Calculated properties

1. BaSiF6 (barium fluorosilicate) in R-3m, O-on-F substitution (OF), optimal growth conditions for forming the defect: r²SCAN with HSE06 band edges defect formation energy E^f for a mid-gap Fermi level 1.22 eV
2. ZnCa3O4(111) slab in P4/mmm, terminated by half a layer of CaO, with CaO and ZnO beneath, from the bulk band edges: HSE06 ionization potential 4.9 eV
3. CuAsO4 in C2/m, F on O's site, site 4i at 0.15 0 0.59, in equilibrium with the phases into which the crystal would decompose: r²SCAN+rVV10 with HSE06 band edges (remark: further charges may be stable) defect formation energy E^f for a mid-gap Fermi level -0.15 eV
4. clinoenstatite (magnesium metasilicate) in P21/c, Li-on-Mg substitution (LiMg), Wyck. 4e, frac. coords [0.24, 0.01, 0.46]: HSE06 (remark: further charges may be stable) transition level ε(0/+1) measured from the VBM 0.37 eV, transition level ε(0/+1) measured down from the CBM 6.37 eV, transition level ε(−1/0) measured from the VBM 1.05 eV, transition level ε(−1/0) measured down from the CBM 5.69 eV
5. Sr2CaB2O6(11-2) slab in C2/m, O-terminated, with SrO beneath: r²SCAN direction-averaged surface stress (tensile positive) 0.0 N/m
6. Pd7Ga3 in C2/m, (010) surface, ending in Pd7Ga3 over Pd7Ga3: r²SCAN direction-averaged surface stress (tensile positive) 2.1 N/m
7. Mn2YSiN in Cmcm, Mn–Si antisite pair, charge: 0: r²SCAN formation energy of a pair of neighbouring anti-site defects 2.42 eV
8. Sr2Cr0.25Al0.75TaO6 in Fm-3m, random solid solution: HSE06 theoretical energy gap 4.4 eV
9. Sr2CuO2(CO3) in I4/m, (001) surface, ending in half a plane of O over half a plane of O4C4, half a plane of O and Sr, from the bulk band edges: HSE06 electron affinity 4.2 eV
10. kesterite SnBeCu2Se4, Al-on-Be substitution (AlBe): HSE06 transition level ε(0/+1) measured from the VBM 1.19 eV, transition level ε(0/+1) measured down from the CBM 0.01 eV
11. orthorhombic Ca2Si in Pnma, (001) surface, ending in Ca over Si: r²SCAN theoretical E_g(surface) 0.41 eV
12. AsP2 in C2/m: r²SCAN+rVV10 interlayer spacing in the crystal 5.51 Å, minimum interlayer atom–atom distance 3.42 Å